AlBCaO6Si (111) [C2, No. 5]; DFT-r2SCAN; surface energy per unit area: 1.1 J m-2
B14C6Mg3N8 (0001) [P-3, No. 147]; DFT-r2SCAN; surface energy per unit area: 0.1 J m-2
AlO6V3 (11-20) [R-3, No. 148]; DFT-r2SCAN (remark: may be polar); surface energy per unit area: 1.5 J m-2
LuMg2SbO6 [R-3], (01-12) surface; DFT-r2SCAN; surface energy per unit area: 1.5 J m-2